Computed values

| compound | symmetry | method | DOS at the Fermi level [per eV per atom] |
|---|---|---|---|
| LaRhBi₃ | Pbcm, orthorhombic | r2SCAN+rVV10 | 0.48 |
| La₂Zn₄SnGe₃ | P4̄m2, tetragonal | r²SCAN | 0.31 |
| BaAg₂Sn | R3̄m, rhombohedral | r²SCAN | 0.29 |
| D019 YAl₃ | - | r²SCAN | 0.34 |
| Ag₆Zn₂Al₃ | R3̄m, rhombohedral | r²SCAN | 0.30 |
| BaRhAl₆ | P4/mmm, tetragonal | r²SCAN | 0.36 |
| Ba₅Sr₅Bi₆ | Amm2, orthorhombic | r2SCAN+rVV10 | 0.004 |
| Pd₄Au₂Ga | P1, triclinic | r²SCAN | 0.33 |
| PtIn₅ | I4/mcm, tetragonal | r²SCAN | 0.19 |
| CuAu₆Al₃ | P2₁/m, monoclinic | r²SCAN | 0.26 |
| HfRu3Al2 | P4/mmm | r²SCAN | 0.64 |
| HfTaB₂ | Amm2, orthorhombic | r²SCAN | 0.30 |